Simulation summary

1. [SbOF(OH)4]²⁻ dianion in the aqueous phase, octahedral, singlet: ωB97M-V/SMD//B3LYP-D4 with no outer waters Wiberg bond order of the Sb–F bond 0.38, Wiberg index of the antimony–oxo bond 0.90, lowest Wiberg index between antimony and a hydroxo ligand 0.51, max Wiberg BO for Sb–hydroxo bonds 0.55